Simulation summary

compound; case; theory; remark; energy (enthalpy) relative to Ab Bc stacking [meV per unit cell]; interlayer spacing between the facing atomic planes [Å]
parallel bilayer of BN midway between Ab Bc and Ab Ca stacking; under a normal load of 1 GPa, stacking sequence read from the bottom, uppercase = anion; rev-vdW-DF2; "not checked against measurements; sensitive to the choice of valence shells"; 5.46; 3.233